DFT results

ZrTlLiCl6 [P-31c, No. 163]
functional: r2SCAN+rVV10
energy spacing of the two uppermost valence bands: 0.51 eV

antimony trisulfide (Sb2S3) [R-3m, No. 166]
functional: r2SCAN+rVV10
energy spacing of the two uppermost valence bands: 1.25 eV

C9H15NO4 [P-1, No. 2]
functional: r2SCAN+rVV10
energy spacing of the two uppermost valence bands: 0.02 eV

KCaAsS4 [P21/m]
functional: r2SCAN+rVV10
energy spacing of the two uppermost valence bands: 0.02 eV